Simulation summary

crystal, case, theory, remark, Gibbs energy barrier at 25 °C (largest rise from the reactants or any minimum reached first) [kJ/mol]
the aqueous oxidation of the Ge-H bond of Ge(OH)3-H by H2O2, "3 further explicit waters, etchant at 1 mol/L, an alternative to the lowest path found, multistep oxidation", ωB97M-V/C-PCM//B3LYP-D4, "this method missed its lab check; probably too high, as this functional overestimates saddles with a long O-O bond; ωB97M-V's barriers for Ge and SiGe are far above those from measured etch rates", 136.3